DFT results

[hybrid DFT (HSE06)] InGaAl4As6 (space group P3m1), neutral As-on-Ga antisite, 48-atom cell, from the pure elements (remark: doubtful: it includes the strain energy of another functional's geometry): ΔE_f = 2.29 eV
[BLYP] Sc6InN7 (space group R-3), neutral Sc-site vacancy, 28-site supercell, all Δμ = 0 relative to the elemental phases (remark: doubtful: it includes the strain energy of another functional's geometry): ΔE_f = 8.61 eV
[DFT (r2SCAN)] In5Ga3N8 (space group Pm), neutral In vacancy (site 2 of 5), 32-atom cell, from the pure elements: ΔE_f = 6.06 eV
[r2SCAN+SOC] Hf2Ta5MoC6 (space group P1), neutral Ta-site vacancy (site 4 of 5), 28-site supercell, all Δμ = 0 relative to the elemental phases (remark: doubtful: it includes the strain energy of another functional's geometry): ΔE_f = 5.12 eV